First-principles data

We ran DFT (r2SCAN) on Ga<sub>2</sub>SiSe (I-42d) and found that its directionally averaged hole effective mass (harmonic mean) is 0.205 m₀, its Voigt–Reuss–Hill shear modulus is 38.25 GPa, its VRH-averaged elastic modulus E is 95.83 GPa, its elastic stiffness c11 is 98.48 GPa, its elastic stiffness c12 is 49.09 GPa and its elastic stiffness c13 is 45.60 GPa.

We ran rVV10 on Mo<sub>2</sub>SSe<sub>2</sub>Te (C2/m) and found that its directionally averaged hole effective mass (harmonic mean) is 1.152 m₀, its Voigt–Reuss–Hill shear modulus is 28.61 GPa, its VRH-averaged elastic modulus E is 71.28 GPa and its Poisson's ratio (Voigt–Reuss–Hill average) is 0.246.

When Cd4ZnHgS6 (Cm) is calculated with vdW-DF3-opt2, the directionally averaged hole effective mass (harmonic mean) is 0.231 m₀ and the mixing enthalpy with respect to Imm2 Cd<sub>2</sub>HgS<sub>3</sub> and Imm2 Cd<sub>2</sub>ZnS<sub>3</sub> is 2.13 meV per atom.

We ran HISS on Cs<sub>2</sub>AuMnBr<sub>6</sub> (I4/mmm) and found that its directionally averaged hole effective mass (harmonic mean) is 0.371 m₀ and its highest spin moment of any atom is 4.183 μB.

We ran DFT (LDA) on Cs<sub>2</sub>Rb<sub>2</sub>HgBi<sub>2</sub> (R-3m) (remark: doubtful: the gap is so narrow that the bands may be inverted) and found that its directionally averaged hole effective mass (harmonic mean) is 1.105 m₀.

We ran rMS-RPBEl on Cs<sub>10</sub>AgAuO<sub>4</sub>Te<sub>2</sub> (I4/mmm) (remark: doubtful) and found that its directionally averaged hole effective mass (harmonic mean) is 1.990 m₀.

When a free-standing 2D crystal of SrH<sub>2</sub>S<sub>2</sub> (P-3m1) (layer count 2) is calculated with r2SCAN+D4, the directionally averaged hole effective mass (harmonic mean) is 0.850 m₀.

We ran r2SCAN+rVV10 on a free-standing 2D crystal of tungsten(IV) telluride (P-6m2) (layer count 2) (remark: doubtful) and found that its directionally averaged hole effective mass (harmonic mean) is 0.390 m₀.

When LiCu<sub>2</sub>TaSe<sub>2</sub>S<sub>2</sub> (P2) is calculated with DFT (r2SCAN) (remark: doubtful), the directionally averaged hole effective mass (harmonic mean) is 0.807 m₀.

When CsAgS3 (C2/c) is calculated with DFT (r2SCAN) (remark: doubtful), the directionally averaged hole effective mass (harmonic mean) is 1.884 m₀.

We ran DFT (r2SCAN) on Cs4Pb4I3Cl9 (Pm) and found that its directionally averaged hole effective mass (harmonic mean) is 1.766 m₀ and its mixing enthalpy with respect to Pnma CsPbI<sub>3</sub> and Pnma CsPbCl<sub>3</sub> is 17.59 meV per atom.

We ran DFT (r2SCAN) on KCuTe (P-6m2) and found that its directionally averaged hole effective mass (harmonic mean) is 0.276 m₀.